Simulation summary

Calculations on 30° Shockley partials in ZnSe (space group No. 216) (slip vector 1/6⟨112⟩ on (111), dislocation line ∥ ⟨110⟩, minimum-energy core of those found, 19 Å between the two cores of the dipole) with r2SCAN (remark: not checked against measurements) yield a minimum Zn-Se bond length in the Se core of 2.36 Å and a d$_{max}$(Zn–Se) at the Se core of 2.58 Å.